van der Waals stack of 5 MoS2 sheets in the order AbA, CaC, AcA, CaC, AbA, atomic planes listed from the bottom, A/B/C for anions and a/b/c for cations by rev-vdW-DF2 (remark: not checked against measurements) => in-plane lattice constant held at the single-layer value 3.163 Å, interlayer binding energy per interface 22.71 meV Å⁻², Δφ (electrostatic potential in vacuum, above minus below) 0.0 mV, P_2D (out of plane, positive upward) 0.000 pC/m
parallel-stacked 4-layer WS2 with an AbA BcB AbA BcB sequence, atomic planes listed from the bottom, A/B/C for anions and a/b/c for cations by rev-vdW-DF2 (remark: not checked against measurements) => in-plane lattice constant held at the single-layer value 3.170 Å, interlayer binding energy per interface 22.50 meV Å⁻², Δφ (electrostatic potential in vacuum, above minus below) -60.9 mV, P_2D (out of plane, positive upward) -0.539 pC/m
a 5-layer stack of WSe2 in AbA BcB AbA CaC AbA stacking, sites lettered from the bottom, anions in capitals by r²SCAN+rVV10 => in-plane lattice constant held at the single-layer value 3.303 Å, Δφ (electrostatic potential in vacuum, above minus below) 1.5 mV, P_2D (out of plane, positive upward) 0.013 pC/m